TASK run on O vacancy with added F near the Al₂O₃/Ge(001) interface, 0.4 Å into amorphous Al₂O₃ from interface 1, the upper Ge(001) face against Al₂O₃ (remark: one site in one model; includes a wider rearrangement of the stack; its depth differs with its charge; the same calculation in HSE06 missed its lab check) finished: defect level (+1/-1) above EV of germanium = 0.32 eV
r2SCAN run on a Ge vacancy near the interface of GeO2 on Ge(001), 5.1 Å into the Ge from interface 1, at a site bonded to 4 Ge (remark: one site in one model; not converged with the cell's size; the same calculation in HSE06 missed its lab check) finished: defect level (-1/-2) above EV of germanium = 0.07 eV